{"formula": "SiH4* → SiH3* + H* step on the (0001) facet of Ru precovered with 1.3 hfac per nm²", "case": "1.59 nm² cell, hfac: hexafluoroacetylacetonate", "xc": "RPBE//rev-vdW-DF2", "remark": "no saddle, as the path falls straight to the products; a reactant or product has no intact minimum", "E_max(proposed path) − E(separately adsorbed products) [eV]": 0.19, "peak energy of the proposed reaction pathway with respect to the gaseous reactant [eV]": -2.20}
{"formula": "N2O* → N2* + O* on ethylbenzene-precovered Mo(110) (1.7 molecules/nm²)", "case": "1.75 nm² cell, PhEt: ethylbenzene", "xc": "optB88-vdW//rev-vdW-DF2", "remark": "the same calculation in rev-vdW-DF2 missed its lab check on clean surfaces' barriers; the layer rearranges into a higher form than its reference, and a lower one may exist; the search may have missed a lower arrangement of the layer; no saddle was found on the path", "E_max(proposed path) − E(separately adsorbed products) [eV]": 3.34, "peak energy of the proposed reaction pathway with respect to the gaseous reactant [eV]": -2.91}
{"formula": "the reaction AlH(CH3)2* → Al(CH3)2* + H* on Al-terminated γ-TiAl(110) precovered with 3.7 CH3CH(CH3)O per nm²", "case": "1.37 nm² cell", "xc": "optB88-vdW//rev-vdW-DF2", "remark": "the same calculation in rev-vdW-DF2 missed its lab check on clean surfaces' barriers; the layer rearranges into a higher form than its reference, and a lower one may exist; the search may have missed a lower arrangement of the layer; the barrier may be far too high, as the top wasn't joined to the reactant; no saddle, as the path falls straight to the products; further bonds break past the saddle", "E_max(proposed path) − E(separately adsorbed products) [eV]": 1.54}
{"formula": "Si3H8* → SiH3SiH2SiH2* + H* on W-precovered, Si-terminated tetragonal WSi2(112) (18.5 W/nm²)", "case": "A = 1.24 nm²", "xc": "optB88-vdW//rev-vdW-DF2", "remark": "the same calculation in rev-vdW-DF2 missed its lab check on clean surfaces' barriers; an adsorbate has partly split; an adsorbed state may be short-lived; the layer is metastable; no saddle, as the path falls straight to the products; a reactant or product has no intact minimum; further bonds break past the saddle", "E_max(proposed path) − E(separately adsorbed products) [eV]": 0.20}
{"formula": "SiH2Cl2(a) → SiHCl2(a) + H(a) on Si-terminated NbSi2(10-12) predosed to a coverage of 16.3 F atoms/nm²", "case": "A = 1.53 nm²", "xc": "RPBE//rev-vdW-DF2", "remark": "the surface itself rearranges; the layer rearranges into a higher form than its reference, and a lower one may exist; an adsorbed state may be short-lived; the layer has a lower arrangement that the search missed; counts from the reactant's rearranged layer; may include a further rebuilding of the surface; no saddle, and the path may rise further; the top lies below the separated reactants or products", "E_max(proposed path) − E(separately adsorbed products) [eV]": -0.37}
{"formula": "the reaction Si2H6* + Cl* → SiH3SiH2* + HCl* on Ir(111) precovered with 7.8 Cl per nm²", "case": "1.03 nm² cell", "xc": "rev-vdW-DF2", "remark": "this method missed its lab check on clean surfaces' barriers; a bond is so stretched that an adsorbate may be little more than its pieces; the layer rearranges into a higher form than its reference, and a lower one may exist; the search may have missed a lower arrangement of the layer; no saddle was found on the path", "E_max(proposed path) − E(separately adsorbed products) [eV]": 1.32}
{"formula": "Si2H6(a) → SiH3SiH2(a) + H(a) on Si-terminated CoSi2(111) predosed to a coverage of 5.4 Co atoms/nm²", "case": "A = 1.12 nm²", "xc": "RPBE//rev-vdW-DF2", "remark": "no saddle was found on the path; a reactant or product has no intact minimum", "E_max(proposed path) − E(separately adsorbed products) [eV]": 0.68, "peak energy of the proposed reaction pathway with respect to the gaseous reactant [eV]": -1.64}